SrNiN [Pnma] by r2SCAN → G-modulus 37 GPa, E 96 GPa
hexagonal Ta<sub>2</sub>HfB<sub>6</sub> [P6/mmm] by r2SCAN → G-modulus 232 GPa, E 552 GPa
rhombohedral Nb<sub>2</sub>TaC<sub>2</sub> [R-3m] by r2SCAN → G-modulus 147 GPa, E 373 GPa
monoclinic CuLiO<sub>2</sub> [C2/m] by r2SCAN → G-modulus 49 GPa, E 125 GPa
Ca2SeBr2 [P-3m1] by r2SCAN → G-modulus 10 GPa, E 24 GPa
tetragonal CoBa<sub>3</sub>O<sub>5</sub> [I4/mcm] by r2SCAN+U → G-modulus 38 GPa, E 99 GPa
tetragonal Sn<sub>4</sub>CaTe<sub>5</sub> [I4/mmm] by r2SCAN+rVV10 → G-modulus 28 GPa, E 70 GPa
tetragonal BiNi<sub>2</sub>Ho<sub>5</sub> [I4/mcm] by r2SCAN → G-modulus 23 GPa, E 61 GPa
ScP3O9 [Cc] by r2SCAN+rVV10 → G-modulus 39 GPa, E 92 GPa
monoclinic V<sub>5</sub>TiC<sub>6</sub> [C2/m] by r2SCAN → G-modulus 220 GPa, E 534 GPa
dysprosium cobalt telluride Dy6CoTe2 [Amm2] by r2SCAN → G-modulus 36 GPa, E 89 GPa
LiH3As2O7 [C2/m] by r2SCAN → G-modulus 25 GPa, E 64 GPa
monoclinic Ir<sub>3</sub>Sr<sub>2</sub>O<sub>8</sub> [C2/m] by r2SCAN → G-modulus 41 GPa, E 111 GPa
itsiite (CaBa<sub>2</sub>Si<sub>4</sub>B<sub>2</sub>O<sub>14</sub>) by r2SCAN → G-modulus 48 GPa, E 122 GPa
triclinic Rb<sub>2</sub>Sb<sub>2</sub>Te<sub>5</sub> [P-1] by r2SCAN+rVV10 → G-modulus 7 GPa, E 17 GPa
monoclinic GaCuTeS [Cc] by r2SCAN+rVV10 → G-modulus 33 GPa, E 86 GPa